Simulation summary

According to PBE0, neutral antisite Se on the I sublattice in SbSeI in No. 14 (36-atom cell) (remark: doubtful) has a total magnetization of the cell of 1 Bohr magnetons.
At the r2SCAN meta-GGA level, a neutral Zr vacancy in ZrNI in R-3m (24-atom cell) (remark: doubtful) shows a total magnetization of the cell of 1.907 Bohr magnetons.
According to PBE+D3(BJ), P on the Se site (next to 1 As and 2 Hg) in Hg3AsSe4I in No. 186 (1 in 16) has a total magnetization of the cell of 1 Bohr magnetons and a max. atomic spin moment ms of 0.148 Bohr magnetons.
According to PBE+D2, Al on the Si site (site 4 of 5) in GeSi5N8 in No. 6 (20% Al) (remark: doubtful) has a total magnetization of the cell of 0.324 Bohr magnetons and a max. atomic spin moment ms of 0.136 Bohr magnetons.
At the AM05 level, In on the Sn site in ZrSnS2Se2 in No. 156 (1 in 4) (remark: doubtful) shows a total magnetization of the cell of 0.001 Bohr magnetons and a max. atomic spin moment ms of 0.000 Bohr magnetons.
At the r2SCAN meta-GGA level, a neutral B-on-P antisite (site 2 of 4) in AlGaB2P4 in P3m1 (32-atom cell) (remark: doubtful) shows a total magnetization of the cell of 0.363 Bohr magnetons and a max. atomic spin moment ms of 0.020 Bohr magnetons.
At the PBE+D3(BJ) level, Sn on the P site in SbPO4 in No. 11 (1 in 4) (remark: doubtful) shows a total magnetization of the cell of 0.113 Bohr magnetons and a max. atomic spin moment ms of 0.025 Bohr magnetons.
At the DFT (PBEsol) level, a neutral Si vacancy in Na2SiO3 in No. 8 (36-atom cell) (remark: doubtful: it relaxed to a cell whose proportions differ from the given one's by over 8%) shows a total magnetization of the cell of 2 Bohr magnetons and a max. atomic spin moment ms of 0.808 Bohr magnetons.